Computed values

r2SCAN ΔSCF on r2SCAN+rVV10 geometries predicts that a Si atom (in C2H8NSi; bonded to 2 H and N, and to O of the surface) of the adsorbed product of the step O-SiH(NMe2)2* → O-SiH2(NMe2)* + MeN=CH2 (earlier: SiH(NMe2)3 binds at O-H and loses NMe2 as HNMe2) on SiO2(101) (α-cristobalite, single SiOH: 4.9 nm⁻²) (coverage 0.61 per nm²) (remark: not checked against measurements; the product may have lower forms) has a core-level Si 2p3/2 binding-energy shift (relative to Si bonded to H and 3 N in gaseous SiH(NMe2)3) of 1.39 eV, an initial-state part of the Si 2p3/2 shift (relative to Si bonded to H and 3 N in gaseous SiH(NMe2)3) of 1.66 eV and a final-state (screening) part of the Si 2p3/2 shift (relative to Si bonded to H and 3 N in gaseous SiH(NMe2)3) of -0.27 eV.